First-principles data

Q: What does harmonic transition-state theory on rev-vdW-DF2 give for MoO(C2H5)F3* → MoOF3* + C2H5* on Mo(110) (remark: this method missed its lab check on barriers)?
A: The log10 of the forward rate constant in s⁻¹ at 200 °C is 8.3, the log10 of the forward rate constant in s⁻¹ at 300 °C is 9.1, the log10 of the forward rate constant in s⁻¹ at 400 °C is 9.7 and the 300 °C reverse rate constant per site at unit coverages, log10(k/s⁻¹) is 3.1.

Q: What does r2SCAN+rVV10//rev-vdW-DF2 give for Lu(C5H5)3 in the solid state (molecular crystal, space group P212121, 4 formula units per primitive cell, hypothetical packing copied from the Yb analogue) (remark: the same calculation in rev-vdW-DF2 missed its lab check on differences between like compounds; melting and decomposition are ignored)?
A: The log10 of the 25 °C saturation vapor pressure in Pa is -5.6, the log10 of the 125 °C saturation vapor pressure in Pa is -0.3, the log10 of the 175 °C saturation vapor pressure in Pa is 1.4, the log10 of the 225 °C saturation vapor pressure in Pa is 2.8 and the sublimation point at 1 Torr is 471 K.